orthorhombic CuGeO3, Te-on-Ge substitution, site fraction 1/6 by r2SCAN+rVV10 (remark: not the ground state) → cell length a 8.258 Å, b-axis lattice constant 3.039 Å, length of lattice vector c 4.785 Å, average distance from the dopant site to its 4 nearest neighbors 1.991 Å, relative variation of the volume per atom 3.084 %
Ti3Pt2PdZn2Al (Amm2), (010) surface, 19.3 Å film by HSE06 → density of electronic states g(E) within roughly 0.2 eV on either side of the Fermi level 0.517 states/eV per atom